We ran r2SCAN+U on Cs3Pu4Cl12 in Im-3 and found that its Pu-site μ_spin magnitude (incl. SOC) is 5.16 μB and its total spin magnetic moment with spin-orbit coupling is 22.45 μB per formula unit.
We ran r2SCAN+rVV10 on Pu2I3F in C2/m and found that its Pu-site μ_spin magnitude (incl. SOC) is 4.74 μB and its total spin magnetic moment with spin-orbit coupling is 11.74 μB per formula unit.
When V4WCr3 in Pmmm is calculated with r2SCAN meta-GGA, the Cr-site μ_spin magnitude (incl. SOC) is 1.49 μB and the total spin magnetic moment with spin-orbit coupling is 1.52 μB per formula unit.
When PaU2S6 in Immm is calculated with r2SCAN meta-GGA, the Pa-site μ_spin magnitude (incl. SOC) is 0.26 μB, the U-site μ_spin magnitude (incl. SOC) is 2.05 μB and the total spin magnetic moment with spin-orbit coupling is 4.67 μB per formula unit.